uncovered (110) surface of TiO<sub>2</sub> in the rutile structure, etch step *OH + *OH → *O + H2O(g) (H2O forming from OH and a neighbouring OH; once the site has reacted with 2 HCl), periodic surface cell, 1.15 nm² in area by rev-vdW-DF2//r2SCAN+rVV10 (remark: not checked against measurements; a better way to the gas may need less; sensitive to the slab's thickness) -> product desorption energy 1.49 eV
a-Si<sub>2</sub>N<sub>2</sub>O slab carrying 1.7 NH<sub>2</sub>, 3.4 OH and 3.4 NH per nm² of surface, etch step (*O)SiF3 + HCl(g) → *OH + SiClF3(g) (HCl breaking the last Si-O back bond; once the site has reacted with 2 HF; the site also has a dative bond to *NH2), reacting Si with initial Si–F 1.64, 1.64, 1.67 Å, Si–N 1.75 Å and Si–O 1.77 Å, 1.77 Å bond cleaved, 1.18 nm² supercell by RPBE//r2SCAN+rVV10 (remark: not checked against measurements; includes a rearrangement after desorption; its edge-sharing tetrahedra may be unusually reactive; one patch of a glass that a learned potential made; one site of one small amorphous model; the by-product is still bonded; the reference surface relaxed to a lower form; the surface is metastable, as it has a lower form) -> desorption energy of the gas-phase product -1.38 eV
GaN(0001), with OH on three in four of the top Ga atoms and H2O on the rest, etch step *Ga + *OH + HBr(g) → *Ga-Br + H2O(g) (HBr turning OH into H2O), 1.05 nm² cell by ωB97M-V//r2SCAN+rVV10 (remark: not checked against measurements; a better way to the gas may need less; other bonds change too; the polar slab has an unscreened field; the surface is metastable, as it has a lower form) -> product desorption energy 0.10 eV
H-covered GaP(001), 2×2 reconstructed, reaction Ga(C2H5)3(g) + H* → Ga(C2H5)2* + C2H6(g) (exchange with a surface group; the molecule's C atom bonds to the surface group's H atom, and the rest of the molecule stays on the surface) at a surface P atom, one hydrogen atom per dimer, 1.18 nm² surface cell by ωB97M-V//r2SCAN+rVV10 (remark: not checked against measurements; includes a rearrangement after desorption) -> desorption energy of the gaseous product 0.01 eV
F-terminated m-ZrO<sub>2</sub>(-111) (18.0 F nm⁻²), ligand transfer F* + BBr3 → Br* + BFBr2, which hands Br to a top Zr atom (originally bonded to 5 F and 3 O), periodic surface cell, 1.33 nm² in area by RPBE//r2SCAN+rVV10 (remark: not checked against measurements; includes a rearrangement after desorption; the starting site has a lower form; the surface is metastable, as it has a lower form) -> product desorption energy -1.62 eV
α-AlF3(01-12) at its fivefold site, ligand transfer F* + SiHCl(CH3)2 → H* + SiFCl(CH3)2, which hands H to a top Al atom (originally bonded to 5 F), 1.92 nm² cell by r2SCAN+rVV10 (remark: not checked against measurements; includes a rearrangement after desorption) -> product desorption energy 0.00 eV
otherwise clean InN(10-10), reaction NH3(g) + CH3* → NH2* + CH4(g) (exchange with a surface group; the molecule's H atom bonds to the surface group's C atom, and the rest of the molecule stays on the surface) at a surface In atom, a neighbouring N bears H, 1.61 nm² cell by RPBE//r2SCAN+rVV10 (remark: not checked against measurements; includes a rearrangement after desorption) -> desorption energy of the gaseous product -0.41 eV
bare RuO2(110), etch step *OH + *OH → *O + H2O(g) (H2O forming from OH and a neighbouring OH; once the site has reacted with 2 HF), 1.18 nm² cell by RPBE//r2SCAN+rVV10 (remark: not checked against measurements; a better way to the gas may need less; its electronic state is in doubt; other bonds change too; r2SCAN+rVV10's magnetism here may be an artefact) -> product desorption energy 1.31 eV